Calculated properties

When the (010) surface of LiCNS [Pnma] (3.6 Å film) is calculated with DFT-HSE06, the theoretical smallest valence-to-conduction band gap at the same k-point is 5.801 eV.
We ran DFT-HSE06 on a germanium atom occupying a tin lattice site in Ga₂SnBi₂ [I4/mmm] (sublattice concentration 1/5) and found that its average DOS within approximately ±0.4 eV of the Fermi level is 0.471 states/eV per atom.
We ran DFT-r2SCAN on a neutral sulfur antisite on the carbon site in Zr₄InC₂S [P6̄m2] (relative to the pure elements, supercell of 32 atoms) and found that its E_form is -0.30 eV.
When Ti₄TaAl₂C₃ [R3m] is calculated with DFT-HSE06, the average DOS within approximately ±0.4 eV of the Fermi level is 0.255 states/eV per atom.